FeCo$_{2}$NiPd (space group No. 2), P$\bar{1}$ ordered phase, 80% dissimilar pairs | WC | net spin moment 1.40 μB per atom
PdNi$_{2}$CoIn$_{2}$ (space group No. 65) | PET-OMat-S (machine-learned potential) | G$_{VRH}$ 34.36 GPa | polycrystalline Young's modulus (Hill) 92.75 GPa | ν (Hill average) 0.349 | polycrystalline P-wave velocity 4.276 km s⁻¹ | polycrystalline transverse sound velocity 2.057 km s⁻¹ | Debye temperature Θ$_{D}$ from the average sound velocity 265.4 K